{"formula": "B2 CoAl", "sg": "Pm3̄m, cubic", "case": "uniaxially strained by +3% along [111]", "xc": "GGA-PBE", "remark": "without LO-TO splitting", "top optical phonon [cm⁻¹]": 339}
{"formula": "CuAu-ordered InGaSb2", "sg": "P-4m2", "case": "+5.4% shear strain between [100] and [001]", "xc": "TPSS", "computed band gap [eV]": 0.00, "measured": "unstrained Ga0.5In0.5Sb (alloy, F-43m): band gap = 0.43 eV"}
{"formula": "orthorhombic MnSiN₂", "sg": "Pna2₁, orthorhombic", "case": "+0.5% equibiaxial strain in (010)", "xc": "r2SCAN meta-GGA", "hole mass (harmonic mean over directions) [m_e]": 1.364, "largest spin moment on one atom [μB]": 4.269, "energy relative to the unstrained cell [meV/atom]": 0.473, "mean in-plane stress, positive in tension [GPa]": 1.641}
{"formula": "orthorhombic HfSiO₄", "sg": "Cmmm, orthorhombic", "xc": "PBEsol0", "computed smallest direct gap [eV]": 4.146}